Simulation summary

Cl-terminated Si(001)-(2×1) except at the reaction site, reaction Si2H6(g) → Si2H5* + H* (dissociative adsorption) at the two atoms of one dimer (bare Si and bare Si), surface supercell of 2.36 nm² | HSE06-D3(BJ)//r²SCAN+rVV10 with a CCSD(T) cluster correction (remark: r2SCAN+rVV10 missed its lab check on barriers) | activation barrier (from the adsorbed state): 0.34 eV | transition-state energy (relative to the separated reactants): -0.36 eV | reverse barrier: 2.13 eV
SiO₂(101) surface (α-cristobalite) bearing 4.9 OH/nm² as single silanols, reaction Mg-O-H* + HfCl4 → Mg-O-HfCl3* + HCl (next cycle's ligand exchange; following O-H* + MgCp2 → O-Mg(C5H5)* + CpH and then O-Mg(C5H5)* + H2O → O-Mg(OH)* + CpH; the grafted Mg is bonded to two O and one OH of the surface), surface supercell of 1.63 nm² | HSE06-D3(BJ)//r²SCAN+rVV10 (remark: r2SCAN+rVV10 missed its lab check on barriers; other bonds change too; the reference surface relaxed to a lower form) | activation barrier (from the adsorbed state): 1.90 eV | transition-state energy (relative to the separated reactants): -0.40 eV | reverse barrier (from the adsorbed products): 0.28 eV | overall barrier (largest rise from any state to a later one, desorption included): 2.13 eV
uncovered monoclinic HfO₂ (1̄11), ligand transfer O* + TiF4 → O-TiF3* + F*, which hands F to a top Hf atom (originally bonded to 6 O), cell area 1.31 nm² | ωB97M-V//r²SCAN+rVV10 (remark: not checked against measurements; a higher saddle may lie on the way; the barrier may be largely the molecule's release from another site) | activation barrier (from the adsorbed state): 0.33 eV | transition-state energy (relative to the separated reactants): -2.74 eV | reverse barrier: 0.10 eV | overall barrier (largest rise from any state to a later one): 0.33 eV
Cu(100) with a terrace I coverage of 3.9 nm⁻², etch step *CuI + *I → CuI2(g) (the Cu is an adatom, and takes I from the terrace), cell area 1.01 nm² | r²SCAN+rVV10 (remark: not checked against measurements) | activation barrier: 0.02 eV | reverse barrier (from the adsorbed products): 0.03 eV